Simulation summary

| crystal | space group | theory | remark | result |
|---|---|---|---|---|
| F6MoRb3 | P2_1/c, no. 14 | r2SCAN+U | - | Bader partial charge averaged over Rb sites 0.91 e; Bader partial charge averaged over Mo sites 2.15 e; Bader partial charge averaged over F sites -0.81 e |
| Cu2InSr2 | Immm, no. 71 | r2SCAN | - | imaginary dielectric function ε_2 (interband only) at 3 eV 5.1; imaginary dielectric function ε_2 (interband only) at 5 eV 5.0 |
| RbLiWS4 | P21/m | r2SCAN+rVV10 | - | electron effective mass along the b axis 1.0 m0; electron effective mass at 2° from the a axis 1.1 m0; m_e* (2° from c*) 15 m0 |
| C10H10OS | P-1, no. 2 | r2SCAN+rVV10 | - | energy above hull (E_hull) 273 meV per atom; atomisation energy per atom 4.82 eV atom⁻¹; ρ_calc 1.38 g/cm^3 |
| Ti2CuZn3 | Pmm2 | r2SCAN | - | magnetization M 0.15 μB/atom |
| Ba3Nb2O9Zr | P-3m1, no. 164 | r2SCAN | - | μ_Nb 0.11 μB |
| As3Ca2InNi4 | P-4m2, no. 115 | r2SCAN | metallic, and in good metals electrons carry most of the heat | ratio of bulk to shear moduli (K/G) 2.52; longitudinal elastic wave velocity (v_l) 4.96 km/s; sound velocity v_T (shear mode) 2.53 km/s; Debye sound velocity v_D 2.83 km/s; T_Debye 329 K; minimal lattice thermal conductivity (k_min) 0.85 W/m-K |
| Cl8NbOP | Pnma, no. 62 | r2SCAN+rVV10 | - | DOS effective mass m_d* of the conduction band 22 m0; N_c at 300 K 2.5e+21 cm⁻³; energy distance from the lowest conduction band to the next 0.00 eV; effective mass (holes) 14 m0; density-of-states mass m_d* for holes 13 m0; N_v at 300 K 1.2e+21 cm⁻³ |
| Mg2InNbO6 | R3 | r2SCAN | - | mean Bader atomic volume of magnesium 4.7 Å^3; mean Bader atomic volume of indium 11.8 Å^3; mean Bader atomic volume of niobium 9.1 Å^3; mean Bader atomic volume of oxygen 13.6 Å^3 |
| Au4Si | Im-3m, no. 229 | r2SCAN | - | 450 nm reflectance 70 %; 550 nm reflectance 65 %; 633 nm reflectance 64 %; 650 nm reflectance 65 % |
| Cu2S5Sr2U | C2/m, no. 12 | r2SCAN | - | ρ_calc 5.34 g/cm^3 |
| Cr3O24Ta8 | Pmm2, no. 25 | r2SCAN+U | - | Bader partial charge averaged over Cr sites 1.87 e; Bader partial charge averaged over Ta sites 3.00 e; Bader partial charge averaged over O sites -1.23 e |